Calculated properties

formula & space group & method & result \\
\hline
Y$_3$Ni$_4$Zn$_2$ & Amm2, orthorhombic & r²SCAN+rVV10 & crystal density 6.91 g/cm3; ΔE vs. competing phases 55 meV per atom; cohesive energy per atom 4.37 eV/atom; Fermi-level density of states 0.70 per eV per atom \\
BaLaO & P4/nmm, tetragonal & r²SCAN+rVV10 & crystal density 4.22 g/cm3; ΔE vs. competing phases 45 meV per atom; cohesive energy per atom 5.13 eV/atom; Fermi-level density of states 0.57 per eV per atom \\
AuInTe$_2$ & I$\bar{4}$2m, tetragonal & r²SCAN+rVV10 & crystal density 7.06 g/cm3; ΔE vs. competing phases 8 meV per atom; cohesive energy per atom 3.14 eV/atom \\
chalcopyrite MgSnAs$_2$ & - & r²SCAN+rVV10 & crystal density 4.45 g/cm3; ΔE vs. competing phases -23 meV per atom; cohesive energy per atom 3.24 eV/atom \\
Cs12Rb & Im-3 & r2SCAN & crystal density 1.75 g/cm3; ΔE vs. competing phases 25 meV per atom; cohesive energy per atom 0.67 eV/atom; Fermi-level density of states 1.19 per eV per atom \\
Sc6MgIr5 & Immm & r2SCAN & crystal density 10.15 g/cm3; ΔE vs. competing phases 15 meV per atom; cohesive energy per atom 6.08 eV/atom; Fermi-level density of states 0.35 per eV per atom \\
Be2Sn2SbP3 & C2 & r²SCAN+rVV10 & crystal density 4.53 g/cm3; ΔE vs. competing phases 49 meV per atom; cohesive energy per atom 3.70 eV/atom \\
Sc$_5$Bi$_2$ & Cmcm, orthorhombic & r²SCAN+rVV10 & crystal density 6.26 g/cm3; ΔE vs. competing phases 17 meV per atom; cohesive energy per atom 4.29 eV/atom; Fermi-level density of states 0.84 per eV per atom \\